Simulation summary

Crystal; Symmetry; Case; Method; Remark; Result
CrAlGa3; R-3m; -; r2SCAN meta-GGA; -; highest zone-centre vibration of the computed cell 421.3 cm⁻¹
In3AlN2Sb2; Pm; -; MACE-MPA-0 (machine-learned potential); -; volume 21.2 Å³/atom
Y2PdAg; P4/mmm; -; PBEsol+U+SOC; -; calculated band gap 0.00 eV
Si3Ge; Fm-3m; cell parameters taken from Ga3Ge; vdW-DF-cx; doubtful: the k-mesh, or the interpolation on it, may be too coarse; "density of states within about 0.2 eV of the Fermi level 0.490 states/eV per atom; mean Fermi velocity 12.88 10⁵ m/s"